Ba2GeNAs (P21/m), (010) surface, 4.2 Å film by optPBE-vdW → EA 2.6 eV
Ag2SnSe3 (Cmc21), (010) surface, 11.0 Å film by HSE06 hybrid DFT → EA 4.6 eV
TlNiGaF6 (P312), (11-20) surface, 10.4 Å film by r2SCAN meta-GGA → EA 4.2 eV
Sc₂YN₃ (P2₁/m, No. 11), (100)-oriented surface, 16.9 Å thin film by r2SCAN meta-GGA → EA 2.6 eV